Calculated properties

When Rb2GaAlSn4 (Cc) (temperature: 600, bands: hse06, carriers: holes, doping: 19) is calculated with AMSET without the carriers' screening of phonons (r²SCAN's bands fitted to HSE06's, with spin-orbit coupling), the AMSET hole mobility along the second-best axis at 600 K is 93 cm² V⁻¹ s⁻¹, the relative contribution of polar optical phonons to hole scattering in the pure crystal at 600 K is 76 %, the Fröhlich scattering rate for holes in the pristine material at 600 K is 20.4 per ps, the hole conductivity σ$_{p}$ from AMSET (10¹⁹ holes/cm³, 600 K) is 279 S/cm, the AMSET-predicted Seebeck coefficient α at n$_{h}$ = 10¹⁹ cm⁻³ and T = 600 K is 306 μV K⁻¹ and the maximum p-type power factor along the best axis at 600 K from AMSET is 76.6 μW/(cm K²). We ran r²SCAN+U on NiCd$_{2}$O$_{4}$ (P4$_{1}$22, tetragonal) (temperature: 600, carriers: holes, doping: 19) and found that its AMSET hole mobility along the second-best axis at 600 K is 1 cm² V⁻¹ s⁻¹, its relative contribution of polar optical phonons to hole scattering in the pure crystal at 600 K is 99 %, its Fröhlich scattering rate for holes in the pristine material at 600 K is 338.9 per ps, its hole mobility at p = 10¹⁹ cm⁻³ and 600 K (AMSET) is 1 cm² V⁻¹ s⁻¹, its hole conductivity σ$_{p}$ from AMSET (10¹⁹ holes/cm³, 600 K) is 1 S/cm and its maximum p-type power factor along the best axis at 600 K from AMSET is 7.3 μW/(cm K²).